DFT results

* theta-aluminum oxide, hydrogen–hafnium complex (H_i–Hf_Al), charge +1, spin 1/2, on the Al site with 6 O at a mean 1.93 Å, about Cs symmetry, nucleus: H with 1 O at 1.09 Å and 1 Hf at 2.48 Å, part of the defect and with the most spin: DD-PBE0 on HSE06 geometries (remark: this charge is never the stable one) isotropic ¹H HFCC a_iso 124 MHz, electron–nuclear dipolar coupling A_dip of ¹H (A∥ = A_iso + 2A_dip) 27.3 MHz, spin density integrated over the atom's Voronoi cell 0.350 electrons
* monoclinic zirconium dioxide, hydrogen–silicon complex (H_i–Si_Zr), charge 0, spin 1/2, about C1 symmetry, nucleus: H with 1 O at 1.00 Å, part of the defect, 1.93 Å from the atom with the most spin: DD-PBE0 on HSE06 geometries (remark: this charge is never the stable one) isotropic ¹H HFCC a_iso -2.49 MHz, electron–nuclear dipolar coupling A_dip of ¹H (A∥ = A_iso + 2A_dip) 35.7 MHz, spin density integrated over the atom's Voronoi cell 0.225 electrons